DFT results

crystal  symmetry  system  theory  remark  result
amorphous SiO2 with 4.1 OH/nm²  -  inhibitor layer of benzaldehyde (bound by benzaldehyde + H* → C7H7O*), 1.45 nm² of surface per supercell  rev-vdW-DF2//r²SCAN+rVV10  r2SCAN+rVV10 missed its lab check on layers' densities and losses; one patch of a glass that a learned potential made; the slab has a lower form; this layer may not form  saturation coverage (until sites run out or further molecules gain over 0.5 eV less than the first) 3.4 molecules per nm²
V_O with added N near the a-Al2O3/a-InGaZnO4 interface  -  2.4 Å from interface 1 on the amorphous InGaZnO4 side  DFT (r2SCAN)  one site in one model; a nearby site is lower; a lower state of another sort isn't counted; a lower structure may be missing; includes a wider rearrangement of the stack; not checked against measurements  binding energy (positive if bound) relative to a free N atom (charge +2 before and after) 2.60 eV
amorphous HfO2 with 6.7 OH/nm²  -  tetrakis(dimethylamido)hafnium adsorbed on a full inhibitor layer of methanesulfonic acid (bound by MeSO3H + OH* → CH3SO3* + H2O; 4.2 per nm²), less one molecule per cell,, 1.19 nm² of surface per supercell  HSE06-D3(BJ)//r²SCAN+rVV10  not checked against measurements; one patch of a glass that a learned potential made; the reference layer relaxed to a lower form  molecular adsorption energy (negative if bound) -1.03 eV
CaAl2  Fd-3m  nitrogen interstitial defect (N_{i})  DFT (r2SCAN)  not checked against measurements  formation energy relative to that of N's most stable site (extreme Al-rich limit, where a native defect costs no energy) 0.00 eV; formation energy relative to that of N's most stable site (extreme Ca-rich limit, where a native defect costs no energy) 0.00 eV; formation energy relative to that of N's most stable site (chemical potentials midway between their two extremes) 0.00 eV
monolayer MoS2  -  etch step ClF3(g) → ClF2 (near the surface, with no covalent bond to it) + F (on 1 S), where the ClF2 is held as an anion (ClF3 breaking its Cl-F bond), periodic surface cell, 1.40 nm² in area  transition-state theory on HSE06-D3(BJ)//r²SCAN+rVV10  not checked against measurements  log10 of the rate of crossing the barrier in s⁻¹ (from the gas at 1 Torr, per free site, 25 °C) -5.8; log10 of the rate of crossing the barrier in s⁻¹ (from the gas at 1 Torr, per free site, 250 °C) -2.4; log10 of the rate of crossing the barrier in s⁻¹ (from the gas at 1 Torr, per free site, 600 °C) -0.3; log10 of the rate constant of crossing the barrier in s⁻¹ (from the adsorbed state, 25 °C) 0.3; log10 of the rate constant of crossing the barrier in s⁻¹ (from the adsorbed state, 250 °C) 5.6; log10 of the rate constant of crossing the barrier in s⁻¹ (from the adsorbed state, 600 °C) 8.4
AlAu  P2_1/m  aluminum vacancy (VAl), Al site at Wyckoff position 2e, nearest neighbor is Au at 2.61 Å, cell angle β = 92°  DFT (r2SCAN)  -  relaxation volume (240-site supercell) -6.0 Å³; distance from the vacant site to the nearest Au atom 2.57 Å
decomposition of surface-bound CH3C(C)C(C)CH2 to surface-bound CH2C(C)C(C)CH2 and hydrogen adatom on Ru(0001)  -  -  optB88-vdW//rev-vdW-DF2  the same calculation in rev-vdW-DF2 missed its lab check  activation barrier from the adsorbed reactant 1.00 eV
the aqueous equilibrium [Co(H2O)6]²⁺ + C3H6NO2⁻ ⇌ [Co(C3H6NO2)(H2O)4]⁺ + 2 H2O  -  ligand, in any protonation state: β-alaninate  r²SCAN-D4/SMD//B3LYP-D4 with no outer waters  the same calculation in ωB97M-V/SMD missed its lab check; the method's mean absolute error on like measurements is 8.8 log units  log10 of the binding constant at 25 °C 13.2
amorphous InGaZnO4 with a low mass density of 5.53 g cm⁻³  -  11 O atoms (those within 4 Å of the defect) at an O vacancy (charge 0; the missing O was bonded to 2 In and 1 Ga; nearest metals In at 1.5 Å, Ga at 1.7 Å, In at 2.5 Å, Zn at 3.2 Å and In at 3.5 Å)  DFT (r2SCAN)  not checked against measurements; a learned potential made the glass  mean initial-state O 1s binding-energy shift (relative to the same atoms without the defect) 0.01 eV
bcc W(110) / 4 atomic planes of W2N (fcc metal with ordered N in half of its octahedral holes)(001) / bcc W(110) junction  -  films in order from the bottom, supercell of 8/3/8 surface cells, strained ≤ 3% to match, close-packed rows of each film at 8° then 8° to those of the film below  PBEsol + Landauer transport  the same calculation in r2SCAN missed its lab check on sharp joins of pure metals; an idealized interface; a layer is distorted or partly rebuilt; a lower structure may exist  specific resistance 2.42 fΩ m²; mean electron reflection probability 68.5 %; Landauer conductance per area 0.2833 ×10¹⁵ S/m²
asymmetric 71° grain boundary (0 0 1)/(-2 0 1) in δ-Ni2Si  -  -  DFT (PBEsol)  not checked against measurements  grain boundary energy 0.42 J/m²
SiGe (space group F-43m) doped with 7.3×10²⁰ cm⁻³ Al occupying 3.12% of the Ge sublattice  -  ordered alloy phase, periodic dopants in the neutral charge state, undoped r2SCAN lattice vectors, spin-orbit effects omitted  DFT (r2SCAN)  not checked against measurements  number of free holes per dopant 1
cubic BAs  F-43m  hydrogen–carbon complex (H_{i}–C_{As}), ground-state configuration in each charge state  hybrid DFT (HSE06)  not checked against measurements  transition level above valence band (0/-1) 1.19 eV; pressure coefficient of the transition level's height above the valence band (0/-1) 9 meV/GPa; pressure coefficient of the transition level's depth below the conduction band (0/-1) -15 meV/GPa
amorphous In-Ga oxide (In:Ga = 1:1)  -  O atom (bonded to 2 In and 1 Ga; 2.93 Å from the defect) at an O vacancy (charge 0; the missing O was bonded to 3 In and 1 Ga; nearest metals Ga at 1.7 Å, In at 2.0 Å, In at 2.5 Å, In at 2.7 Å and In at 3.2 Å)  DFT (r2SCAN)  such values missed their lab check; a learned potential made the glass; it may ionize in a larger cell  quadrupole coupling C_Q of ¹⁷O 5.32 MHz; field-gradient asymmetry η 0.26
gas-phase reaction SiCl3OCH(CH2N(CH3)2)(CH3) → SiCl3OCH(CH2NCH3)(CH3) + CH3  -  -  r²SCAN+rVV10//PBE0-D3(BJ)  not checked against measurements  reaction enthalpy at 298 K 276.3 kJ/mol
Si–Si bond scission by HF2⁻ in water for the silicon model cluster Si(OH)2F–SiH3  -  3 extra explicit H2O, [etchant] = 1 M, associative pathway  DLPNO-CCSD(T)/CBS//B3LYP-D4 plus ωB97M-V/SMD solvation  this method missed its lab check; in ωB97M-V/SMD it lies below a neighboring minimum, so is no barrier from that side  Gibbs energy of the third transition state relative to the separated reactants (H transfer, 25 °C) 42.6 kJ/mol